First-principles data

bare CoSi2(111), ending in a Si-Co-Si trilayer, surface Si atom (bonded to 3 Co and 3 Si, and to Br of the adsorbate; level with the adsorbate-free surface's top heavy atom; one of 2 alike) beside reacted Br2 (split into 2 × Br (on Co and Si)), coverage 0.91 per nm² / r2SCAN ΔSCF on r2SCAN+rVV10 geometries (remark: its lab check passed, but had no case like this; other products may be lower) / core-level Si 2p3/2 binding energy (from the Fermi level, calibrated to one measured line): 99.35 eV / core-level Si 2p3/2 binding-energy shift (relative to the substrate's own line): -0.04 eV / initial-state part of the Si 2p3/2 shift (relative to the substrate's own line): 0.12 eV / final-state (screening) part of the Si 2p3/2 shift (relative to the substrate's own line): -0.16 eV
bare β-Si3N4(0001), surface Si atom (bonded to 3 N, and to Cl of the adsorbate; 0.3 Å below the adsorbate-free surface's top heavy atom; Si-N 1.69 to 1.75 Å, Si-adsorbate Cl 2.17 Å) beside intact adsorbed AlCl3, coverage 0.67 per nm² / HSE06 ΔSCF on r2SCAN+rVV10 geometries (remark: its lab check passed, but had no case like this; the surface is metastable, as it has a lower form; at best metastable, as a reacted form is lower) / core-level Si 2p3/2 binding energy (from the vacuum level of the adsorbate-free surface, calibrated to one measured line): 108.19 eV / core-level Si 2p3/2 binding-energy shift (relative to the substrate's own line): 1.37 eV
Si(100)-(2×1), with one H on each dimer atom, surface Si atom (bonded to 3 Si, and to Hf of the adsorbate; level with the adsorbate-free surface's top heavy atom) beside the adsorbed product of the step Si-H* + HfCl4 → Si-HfCl3* + HCl, coverage 0.85 per nm² / r2SCAN ΔSCF on r2SCAN+rVV10 geometries (remark: its lab check passed, but had no case like this; the product may have lower forms) / core-level Si 2p3/2 binding energy (from the vacuum level of the adsorbate-free surface, calibrated to one measured line): 103.64 eV / core-level Si 2p3/2 binding-energy shift (relative to the substrate's own line): -0.21 eV / initial-state part of the Si 2p3/2 shift (relative to the substrate's own line): -0.28 eV / final-state (screening) part of the Si 2p3/2 shift (relative to the substrate's own line): 0.07 eV
SiO2 (amorphous, dried, strained and exposed Si, free OH: 1.4/nm²), Si atom (in C6H16NSi; bonded to 2 H and N, and to O of the surface) of reacted SiH3(NiPr2) (split into C6H16NSi (on O) and H (on Si)), areal coverage of 0.69 per square nanometer / HSE06 ΔSCF on r2SCAN+rVV10 geometries (remark: its lab check passed, but had no case like this; one small patch, and a learned potential made the glass; the surface is metastable, as it has a lower form; other products may be lower) / core-level Si 2p3/2 binding energy (from the vacuum level of the adsorbate-free surface, calibrated to one measured line): 106.89 eV / core-level Si 2p3/2 binding-energy shift (relative to the substrate's own line): -1.96 eV
clean NiSi(010) surface (indexed in Pnma with b as the shortest axis), surface Si atom (bonded to 4 Ni and Si, and to B of the adsorbate; 0.1 Å above the adsorbate-free surface's top heavy atom) beside reacted B2H6 (split into B2H5 (on Ni and Si) and H (on Si)), areal coverage of 0.89 per square nanometer / PBEsol ΔSCF on r2SCAN+rVV10 geometries (remark: its lab check passed, but had no case like this; the thin slab distorts; the surface is metastable, as it has a lower form; other products may be lower) / core-level Si 2p3/2 binding energy (from the Fermi level, calibrated to one measured line): 99.34 eV / core-level Si 2p3/2 binding-energy shift (relative to the substrate's own line): -0.43 eV
bare Ru(0001), Si atom (in CH3Cl2Si; bonded to C and 2 Cl, and to Ru of the surface) of reacted SiMeCl3 (split into CH3Cl2Si (on Ru) and Cl (on Ru)), coverage 0.99 per nm² / PBEsol ΔSCF on r2SCAN+rVV10 geometries (remark: its lab check passed, but had no case like this; other products may be lower) / core-level Si 2p3/2 binding energy (from the Fermi level, calibrated to one measured line): 100.84 eV
bare C54-TiSi2(001), surface Si atom (bonded to 2 Si and 4 Ti, and to Ta of the adsorbate; 0.1 Å below the adsorbate-free surface's top heavy atom) beside reacted Ta(NMe2)5 (split into C8H24N4Ta (on Si and Ti) and C2H6N (on Ti)), coverage 0.64 per nm² / PBEsol ΔSCF on r2SCAN+rVV10 geometries (remark: its lab check passed, but had no case like this; the thin slab distorts; the surface is metastable, as it has a lower form; other products may be lower) / core-level Si 2p3/2 binding energy (from the Fermi level, calibrated to one measured line): 99.05 eV / core-level Si 2p3/2 binding-energy shift (relative to the substrate's own line): -0.11 eV